Calculated properties

With the study of adsorption in HSE06 (starting from r²SCAN's structures), we obtain for the (101) facet of anatase titanium(IV) oxide (I4₁/amd) (slab: large) a HSE06 adsorption energy of H₂O of -0.67 eV, a HSE06 adsorption energy of NH₃ of -0.93 eV and a HSE06 adsorption energy difference (H₂O minus NH₃) of 0.26 eV.
With the study of adsorption in HSE06 (starting from r²SCAN's structures), we obtain for the (100) facet of orthorhombic Cu₂Ni₄(TeO₆)(TeO₃)₂ (P2₁2₁2) a HSE06 adsorption energy of H₂O of -0.37 eV.
Calculations on the (0001) surface of Ag2MnTeO6 (P-31c) (slab: large) with the study of adsorption in HSE06 (starting from r²SCAN's structures) yield a HSE06 adsorption energy of H₂O of -0.49 eV.
With the study of adsorption in HSE06 (starting from r²SCAN+rVV10's structures), we obtain for the (001) facet of tetragonal K₂Ag₈MnAl₅F₂₈ (P4/m) (slab: large) (remark: on one of two sides that nearly tie) a HSE06 adsorption energy of H₂O of -0.74 eV.
With the study of adsorption in HSE06 (starting from r²SCAN's structures), we obtain for the (010) facet of monoclinic CuIn₄Nb₅O₂₀ (P2/c) a HSE06 adsorption energy of H₂O of -0.96 eV.
Calculations on the (010) facet of triclinic Cu₂Mo₄O₁₃ (P1̄) with the study of adsorption in HSE06 (starting from r²SCAN's structures) yield a HSE06 adsorption energy of H₂O of -0.63 eV.
Calculations on the (001) surface of BaSrBe4N4 (I4/mcm) with the study of adsorption in HSE06 (starting from r²SCAN+rVV10's structures) yield a HSE06 adsorption energy of H₂O of -0.73 eV.
Calculations on the (100) surface of Mg4Zn3O7 (Cmmm) with the study of adsorption in HSE06 (starting from r²SCAN's structures) yield a HSE06 adsorption energy of H₂O of -0.50 eV.